Simulation summary

Mg6La4LiAg [Fmm2] by BEEF-vdW => average DOS within approximately ±0.4 eV of the Fermi level 0.915 states/eV per atom
ZrSnSe2Te2 [Pm] by DFT (LDA) => average DOS within approximately ±0.4 eV of the Fermi level 0.385 states/eV per atom
Hf4Sn2Bi5Sb [Fmm2] by BEEF-vdW => average DOS within approximately ±0.4 eV of the Fermi level 0.456 states/eV per atom, excess enthalpy over a mechanical mixture of P-4m2 Hf2SnSb3 and P-4m2 Hf2SnBi3 13.59 meV/atom
Sc6AsPS4 [C2/m] by DFT-HSE06 => average DOS within approximately ±0.4 eV of the Fermi level 0.355 states/eV per atom
CrPt2Ni [P4/mmm] by DFT-r2SCAN => average DOS within approximately ±0.4 eV of the Fermi level 0.937 states/eV per atom, degree of spin polarisation around EF 25.22 %, maximum atom-resolved spin moment 3.061 μ_B
CaMgScWO6 [Cm] by BEEF-vdW => average DOS within approximately ±0.4 eV of the Fermi level 0.478 states/eV per atom, excess enthalpy over a mechanical mixture of C2/m Ca2ScWO6 and C2/m Mg2ScWO6 16.53 meV/atom
ScAgGa [Imm2] by DFT-PBEsol => average DOS within approximately ±0.4 eV of the Fermi level 0.590 states/eV per atom, GH 48.39 GPa, Young's modulus E in the Hill approximation 124.2 GPa, Drude plasma energy ħω_p averaged over directions 3.764 eV, direction-averaged ρλ 16.61 10⁻¹⁶ Ω m², Voigt-Reuss-Hill Poisson ratio ν_VRH 0.283
B5N2Sb2As [Cm] by DFT-r2SCAN => average DOS within approximately ±0.4 eV of the Fermi level 0.062 states/eV per atom, maximum phonon frequency at Γ (simulation cell) 893.7 1/cm
NbPt2 [Immm] by DFT (LDA) => average DOS within approximately ±0.4 eV of the Fermi level 0.565 states/eV per atom
HfMoGe [Pnma], biaxially strained by -1% in the (010) plane by DFT-r2SCAN => average DOS within approximately ±0.4 eV of the Fermi level 0.405 states/eV per atom, energy difference ΔE with respect to the unstrained lattice 2.712 meV/atom, average in-plane stress (tensile positive) -2.637 GPa
Mg4CuZn [I422] by DFT (LDA) => average DOS within approximately ±0.4 eV of the Fermi level 0.329 states/eV per atom
HfSc3Ta4Ga4 [I4mm] by WC => average DOS within approximately ±0.4 eV of the Fermi level 0.767 states/eV per atom
Co2RhNi3Mg6 [Immm], biaxially strained by +2% in the (001) plane by DFT-PBEsol => average DOS within approximately ±0.4 eV of the Fermi level 0.965 states/eV per atom, energy difference ΔE with respect to the unstrained lattice 7.000 meV/atom, average in-plane stress (tensile positive) 3.942 GPa
HfZrTiN3 [P-6m2] by DFT-PBEsol => average DOS within approximately ±0.4 eV of the Fermi level 0.281 states/eV per atom, GH 152.2 GPa, Young's modulus E in the Hill approximation 385.0 GPa, elastic tensor component C11 519.8 GPa, elastic tensor component C12 152.7 GPa, elastic tensor component C13 133.2 GPa
Ba3SrN4Cl2 [P1] by r2SCAN+D3(BJ)-ATM => average DOS within approximately ±0.4 eV of the Fermi level 0.391 states/eV per atom, excess enthalpy over a mechanical mixture of C2/c Sr2N2Cl and C2/c Ba2N2Cl 7.549 meV/atom
Ag3Bi [Pmmn] by DFT-r2SCAN => average DOS within approximately ±0.4 eV of the Fermi level 0.302 states/eV per atom, maximum phonon frequency at Γ (simulation cell) 137.5 1/cm